{"formula": "NiRuSi₂", "sg": "P2₁", "xc": "DFT-PBEsol", "lowest optical phonon at the zone centre (negative if imaginary) [cm⁻¹]": 143.9}
{"formula": "ordered W₀.₅Mo₀.₅C", "sg": "Pmm2", "case": "neutral C interstitial (Cᵢ), 32-atom supercell, referenced to the pure elements", "xc": "r²SCAN+SOC", "remark": "doubtful: it includes the strain energy of another functional's geometry", "formation energy [eV]": 4.73}
{"formula": "LiLaTiO4", "sg": "P4/nmm", "xc": "DFT-r2SCAN", "computed smallest direct gap [eV]": 2.933}
{"formula": "PdRuGe₂ (100)", "sg": "P2₁", "case": "slab thickness = 4.8 Å", "xc": "DFT-PBE", "electron affinity [eV]": 4.56}
{"formula": "niobium mononitride (NbN)", "sg": "I4₁md", "case": "neutral interstitial H atom (Hᵢ), 36-atom cell, N-rich growth conditions", "xc": "DFT (LDA)", "remark": "doubtful: it includes the strain energy of another functional's geometry", "formation energy [eV]": 0.92}
{"formula": "WTa₃HfC₅", "sg": "Imm2", "xc": "PET-MAD-S 1.6 (machine-learned potential)", "remark": "doubtful: the cell and its end members may not have kept one structure", "energy of mixing from Ta4WC5 and Hf4WC5 in the Immm structure [meV/atom]": -5.700}
{"formula": "In2Ga3AlP6", "sg": "C2", "xc": "DFT (LDA)", "formation energy [eV per atom]": -0.38}
{"formula": "Al₅ScN₆ (010)", "sg": "C2/m", "case": "slab thickness = 13.2 Å", "xc": "DFT-HSE06", "computed band gap [eV]": 2.05}
{"formula": "ordered Na₀.₅Li₀.₅BiO₃", "sg": "R32", "xc": "DFT-PBEsol", "remark": "doubtful: the cell and its end members may not have kept one structure", "energy of mixing from LiBiO3 and NaBiO3 in the R-3c structure [meV/atom]": 21.99}
{"formula": "Zn₃SeTe₂ (112̄0)", "sg": "P3m1", "case": "slab thickness = 6.4 Å", "xc": "DFT-r2SCAN", "ionization potential [eV]": 5.62}
{"formula": "CdSc₃ (0001)", "sg": "P6₃/mmc", "case": "slab thickness = 15.6 Å", "xc": "DFT-PBE", "density of states within about 0.2 eV of the Fermi level [states/eV per atom]": 1.709}
{"formula": "IrSbS (100)", "sg": "Pmn2₁", "case": "slab thickness = 3.8 Å", "xc": "LAK", "computed band gap [eV]": 0.31}